Calculated properties

Crystal, System, Method, Remark, Result
amorphous In-Ga-Zn-O (In:Ga:Zn = 3:2:1), "Ga atom (bonded to 4 O; 3.16 Å from the defect) at interstitial H (charge +1; as a hydroxyl; nearest metals Zn at 2.4 Å, In at 2.6 Å, Zn at 2.8 Å, Ga at 3.2 Å and Ga at 3.4 Å)", HSE06 on r2SCAN geometries, such values missed their lab check; a learned potential made the glass, gallium-71 quadrupolar coupling C_Q 15.5 MHz
the aqueous cleavage of the Al-As bond of Al(OH)2(H2O)-AsH2 (a cluster model of AlAs) by water, "3 further explicit waters, in pure water, hydrolysis", LC-ωPBE-D3(BJ)/SMD//B3LYP-D4, "this method missed its lab check; the metal has fewer neighbors than in many solids, so may react far more easily than its film; the metal may hold too few waters; ωB97M-V's barriers on metals are below measured ones", "Gibbs free energy barrier at 25 °C (largest rise from the reactants or any preceding minimum) 44.8 kJ/mol; log₁₀(k_TST/s⁻¹) per bond (pure H₂O, 25 °C) 4.9"
reaction TiCpCl3* → TiCpCl2* + Cl* on Si-terminated C54-TiSi2(111) precovered with 13.9 H per nm², 1.36 nm² of surface per periodic cell, rev-vdW-DF2, this method missed its lab check on clean surfaces' barriers; the surface itself rearranges; may include a further rebuilding of the surface, "forward barrier E_a,fwd, referenced to the adsorbed reactant 0.84 eV; energy of the activated complex relative to the reactant in the gas phase 0.26 eV"
S-decorated (21-31) twin boundary in hcp Ru, "most stable site, solute coverage of 1 atom per 0.93 nm²", r²SCAN, -, nearest Ru neighbor distance of the S solute 2.20 Å; Bader partial charge of the S impurity atom -0.56 e; V_Vor(S solute) 11.7 Å^3